DFT results

r2SCAN gives CoRhIr2 intermetallic in I4/mmm a mean Bader atomic volume of cobalt of 9.5 Å³, a mean Bader atomic volume of rhodium of 13.3 Å³ and a mean Bader atomic volume of iridium of 15.5 Å³.